crystal; symmetry; theory; result
LaCuFeO4(O2); No. 1; r2SCAN+U; "elastic stiffness constant C45 3.5 GPa; elastic stiffness constant C46 -2.5 GPa; elastic stiffness constant C56 1.1 GPa"
NbV3Te8; Cm; r2SCAN+rVV10; "elastic stiffness constant C44 10.3 GPa; elastic stiffness constant C55 9.1 GPa; elastic stiffness constant C66 26.3 GPa; elastic stiffness constant C15 -0.4 GPa; elastic stiffness constant C25 0.9 GPa; elastic stiffness constant C35 0.0 GPa"
C10H8CuN2O6V2; No. 2; r2SCAN+rVV10; "elastic stiffness constant C11 65.2 GPa; elastic stiffness constant C12 16.9 GPa; elastic stiffness constant C13 23.0 GPa; elastic stiffness constant C22 39.0 GPa; elastic stiffness constant C23 17.2 GPa; elastic stiffness constant C33 40.6 GPa"
Ti2Rh2SbAs; Pm; r²SCAN; "elastic stiffness constant C44 63.7 GPa; elastic stiffness constant C55 56.7 GPa; elastic stiffness constant C66 56.3 GPa; elastic stiffness constant C15 -0.1 GPa; elastic stiffness constant C25 10.3 GPa; elastic stiffness constant C35 -9.7 GPa"
Yb2Cr2C3; C2/m; r²SCAN; elastic stiffness constant C46 16.3 GPa
Ti3NiRh2; No. 123; r²SCAN; "elastic stiffness constant C11 248 GPa; elastic stiffness constant C12 157 GPa; elastic stiffness constant C13 176 GPa; elastic stiffness constant C33 240 GPa; elastic stiffness constant C44 51.7 GPa; elastic stiffness constant C66 55.4 GPa"
MgFeRh2C; P4/mmm; r²SCAN; "elastic stiffness constant C11 368 GPa; elastic stiffness constant C12 131 GPa; elastic stiffness constant C13 106 GPa; elastic stiffness constant C33 297 GPa; elastic stiffness constant C44 58.6 GPa; elastic stiffness constant C66 97.0 GPa"
Co2NiAl3; P4/mmm; r²SCAN; "elastic stiffness constant C11 280 GPa; elastic stiffness constant C12 132 GPa; elastic stiffness constant C13 124 GPa; elastic stiffness constant C33 273 GPa; elastic stiffness constant C44 149 GPa; elastic stiffness constant C66 149 GPa"
La3SnO; No. 65; r2SCAN+rVV10; "elastic stiffness constant C44 30.4 GPa; elastic stiffness constant C55 33.1 GPa; elastic stiffness constant C66 25.2 GPa"
La2C2S; C2/c; r²SCAN; "elastic stiffness constant C44 36.4 GPa; elastic stiffness constant C55 44.4 GPa; elastic stiffness constant C66 64.0 GPa; elastic stiffness constant C15 3.2 GPa; elastic stiffness constant C25 -15.9 GPa; elastic stiffness constant C35 23.9 GPa"
BaHo2NiO5; No. 71; r2SCAN+U; "elastic stiffness constant C44 63.5 GPa; elastic stiffness constant C55 106 GPa; elastic stiffness constant C66 48.2 GPa"
LiYb2Cl5; No. 15; r²SCAN; elastic stiffness constant C46 -0.2 GPa